Simulation summary

Task: estimate the r2SCAN meta-GGA result for Li2AgAl (space group #216).
Answer: formation energy per atom -0.23 eV atom⁻¹

Task: estimate the r2SCAN meta-GGA result for Pd3GeBi2 (space group #36).
Answer: formation energy per atom -0.33 eV atom⁻¹